Calculated properties

| Crystal | Symmetry | System | Theory | Remark | Result |
|---|---|---|---|---|---|
| AlIn<sub>3</sub>P<sub>2</sub>Sb<sub>2</sub> | Pmm2 | - | DFT-PBEsol | - | incompressibility 56 GPa |
| Hf<sub>2</sub>S<sub>3</sub>Te | P3m1 | - | rVV10 | without LO-TO splitting | top zone-centre optical mode 307 cm-1 |
| NaSe | Cmce | - | DFT (LDA) | doubtful | average high-frequency dielectric constant 7.341; orientationally averaged refractive index in the long-wavelength limit 2.709 |
| CoTiGe | P6<sub>3</sub>/mmc | - | PET-OMat-S (machine-learned potential) | - | frequency of the lowest Γ-point optical mode (negative values denote imaginary frequencies) -80.26 cm-1 |
| Ga3N2Sb | Cm | - | HSE12 | - | average DOS within approximately ±0.4 eV of the Fermi level 0.130 states/eV per atom |
| BSe | Fm-3m | - | r2SCAN+rVV10 | - | average DOS within approximately ±0.2 eV of the Fermi level 0.249 states/eV per atom; mean Fermi speed 15.21 10⁵ m/s; energy relative to the R-3m phase 1153 meV atom⁻¹ |
| Ca<sub>2</sub>SrSi | P4/mmm | - | r2SCAN+rVV10 | doubtful | average DOS within approximately ±0.2 eV of the Fermi level 0.764 states/eV per atom |
| Mg<sub>2</sub>Cd<sub>2</sub>SSe<sub>3</sub> | P3m1 | - | DFT (LDA) | - | second-order elastic constant C<sub>13</sub> 41.47 GPa; second-order elastic constant C<sub>33</sub> 84.80 GPa; second-order elastic constant C<sub>44</sub> 14.11 GPa; Poisson's ratio (Hill) 0.370; v<sub>L</sub> (polycrystal) 4.180 km/s; polycrystalline shear wave velocity 1.898 km/s |
| In4Al2NP5 | Pm | - | DFT-PBEsol | - | ΔH<sub>f</sub> -0.23 eV atom⁻¹ |
| SnLa<sub>2</sub>CaN | P4/mmm | - | HSE12s | - | cell volume per atom 25.6 Å^3/atom |
| LuBaO<sub>6</sub>I | P312 | +3% (0001) biaxial strain | hybrid DFT (HSE06) | - | strain component in the direction normal to (0001) -2.914 % |
| CsMgAgS2 | Cmme | -3% biaxial strain in the (010) plane | HISS+SOC | without LO-TO splitting | top zone-centre optical mode 408 cm-1 |